| Compound | Space group | System | Functional | Remark | Result |
|---|---|---|---|---|---|
| RhAl | Pm-3m | W on Rh's site | r²SCAN | not checked against measurements | defect formation energy relative to the lowest-energy W site at the Rh-rich limit where a native defect becomes spontaneous 0.94 eV; defect formation energy relative to the lowest-energy W site at the Al-rich limit where a native defect becomes spontaneous 0.00 eV; relative formation energy of W (most stable site = 0) at chemical potentials midway between the two limits 0.00 eV |
| Al$_{3}$Zr | I4/mmm, No. 139 | tungsten dopant on an aluminum site (WAl), Al 4e site, D0_23 structure | PBEsol | not checked against measurements | defect formation energy relative to the lowest-energy W site at the Al-rich limit where a native defect becomes spontaneous 2.37 eV; defect formation energy relative to the lowest-energy W site at the Zr-rich limit where a native defect becomes spontaneous 0.00 eV; relative formation energy of W (most stable site = 0) at chemical potentials midway between the two limits 0.63 eV |